Calculated properties

We ran mBEEF on Na substituting for Ag in AgBC4N4 in P-43m (1 in 4) and found that its computed widest DOS gap near the Fermi level EF is 4.622 eV and its computed HOMO-LUMO gap is 4.622 eV. We ran DFT (PBEsol) on ordered Ga₀.₂₅In₀.₇₅Sb₀.₅P₀.₂₅As₀.₂₅ in Pm and found that its atomic volume is 29 Å³ per atom.